r2SCAN meta-GGA gives the (111) surface of C15 Au₂Na a workfunction of 3.48 eV. r²SCAN+rVV10 predicts that the (10-2) surface of CoEr₃I₃ (P2₁/m) (nonmagnetic calculation) has a workfunction of 3.62 eV. r2SCAN meta-GGA gives the (211) surface of ZrTaRu2 (P4/mmm) a workfunction of 3.91 eV. r2SCAN meta-GGA predicts that the (30-34) surface of Mg₃Sc₂Sn₃ (P6₃/mcm) has a workfunction of 4.05 eV. vdW-DF-cx predicts that the (10-17) surface of Sc2TaS6 (R-3) has a workfunction of 5.69 eV. r2SCAN meta-GGA gives the (102) surface of O₆Ti₈Zr (P2/m) a workfunction of 3.42 eV. r2SCAN meta-GGA predicts that the (101) surface of Ag₂Hf₆Hg₄N₃ (C2/m) has a workfunction of 3.86 eV. r2SCAN meta-GGA predicts that the (111) surface of C15 Laves phase CeIr₂ has a workfunction of 3.07 eV. r2SCAN meta-GGA predicts that the (010) surface of Au₂Ca₅Tl₄ (Pbam) has a workfunction of 3.07 eV. r2SCAN meta-GGA predicts that the (331) surface of Heusler Fe₂MnSi has a workfunction of 4.23 eV. r2SCAN meta-GGA predicts that the (11-20) surface of Cu₃Ga₃Ir₈Sn₅Ta₈ (R3m) has a workfunction of 4.54 eV. r2SCAN meta-GGA predicts that the (10-1) surface of Pt₇RhTa₄ (C2) has a workfunction of 4.86 eV. r2SCAN meta-GGA predicts that the (001) surface of TiRu2Ga2 (I4/mmm) has a workfunction of 3.62 eV. r2SCAN meta-GGA gives the (170) surface of CsO₆Re₂ (Cmmm) a workfunction of 4.35 eV. r2SCAN meta-GGA predicts that the (0001) surface of AlLaPt₂ (P6₃/mmc) has a workfunction of 1.78 eV. r2SCAN meta-GGA predicts that the (100) surface of O₅Ti₂V (Cmcm) has a workfunction of 3.52 eV. r2SCAN meta-GGA gives the (10-12) surface of Mn5Si3 (P63/mcm) a workfunction of 4.37 eV. r²SCAN+rVV10 predicts that the (11-1) surface of HgIn6Te4 (P-1) has a workfunction of 4.51 eV. r2SCAN meta-GGA gives the (0001) surface of SiSrZn (P6₃/mmc) a workfunction of 1.73 eV. r²SCAN+rVV10 gives the (10-10) surface of CoZn₃ (P6₃/mmc) a workfunction of 4.54 eV. r2SCAN meta-GGA predicts that the (110) surface of Sc3Rh2Au2 (I4/mmm) has a workfunction of 4.08 eV. DFT-LDA gives the (20-21) surface of LaOs (P6₃/mmc) a workfunction of 3.06 eV. r2SCAN meta-GGA gives the (001) surface of Ti2CO (I41/amd) a workfunction of 3.22 eV. r2SCAN meta-GGA gives the (10-12) surface of InNTi₂ (P6₃/mmc) a workfunction of 3.53 eV. r2SCAN meta-GGA predicts that the (211) surface of AgSn₂Y (P4/mmm) has a workfunction of 3.79 eV. r2SCAN meta-GGA gives the (112) surface of Ni₁₀V₃Zn (C2/m) (nonmagnetic calculation) a workfunction of 4.96 eV. r2SCAN meta-GGA predicts that the (111) surface of NiPa (Cmcm) (nonmagnetic calculation) has a workfunction of 3.74 eV. r2SCAN meta-GGA gives the (01-15) surface of Ca3Ir2 (R-3) a workfunction of 2.70 eV. r2SCAN meta-GGA predicts that the (211) surface of BaIr₂P₄ (I4/mmm) has a workfunction of 4.00 eV. r2SCAN meta-GGA gives the (11-22) surface of Ge₃Nd₃Y₂ (P6₃/mcm) a workfunction of 3.24 eV. r2SCAN meta-GGA predicts that the (01-11) surface of Ru2B (P-3m1) has a workfunction of 5.17 eV. r2SCAN meta-GGA predicts that the (001) surface of GaReW₂ (P4/nmm) has a workfunction of 3.57 eV.